| formula | symmetry | case | functional | electron effective mass m* [mₑ] |
|---|---|---|---|---|
| LiCa2AgCl6 | R3 | biaxial ε∥ = +2%, (0001) plane | rSCAN | 0.53 |